orthorhombic Ag₄Co in Ibam, no. 72 was studied in MS1, where its near-Fermi-level density of states (DOS, window half-width ≈ 0.2 eV) equals 0.373 states/eV per atom, its spin polarisation of the electronic states near the Fermi level equals -22.95 % and its maximum atom-resolved spin moment equals 2.006 μ_B.
tetragonal Pt₃In in I4/mmm, no. 139 (+1.6% uniaxial strain along [110]) was studied in r²SCAN, where its near-Fermi-level density of states (DOS, window half-width ≈ 0.2 eV) equals 0.833 states/eV per atom, its average Fermi velocity equals 3.533 10⁵ m/s, its energy relative to the unstrained structure equals 1.640 meV/atom and its uniaxial stress (tension positive) equals 1.913 GPa.